Computed values

3C-SiC, carbon divacancy (Vac_C–Vac_C), 3C polytype, charge +1, spin 1/2, about Cs symmetry, nucleus: C with 4 Si at 1.87 to 2.02 Å, 3.43 Å from the atom with the most spin, mean of 2 alike by PBEsol on HSE06 geometries → ¹³C isotropic hyperfine parameter a_iso 40.0 MHz, anisotropic ¹³C HFC A_aniso (A∥ = A_iso + 2A_aniso) 3.49 MHz, spin-up minus spin-down electron count in the atom's Voronoi cell 0.040 electrons
cubic diamond (C), substitutional Cl dopant, charge +1, spin 1, about C2v symmetry, nucleus: C with 4 C at 1.52 to 1.54 Å, 3.65 Å from the atom with the most spin, mean of 4 alike by DD-PBE0 on HSE06 geometries → ¹³C isotropic hyperfine parameter a_iso 7.46 MHz, anisotropic ¹³C HFC A_aniso (A∥ = A_iso + 2A_aniso) 0.76 MHz, spin-up minus spin-down electron count in the atom's Voronoi cell 0.012 electrons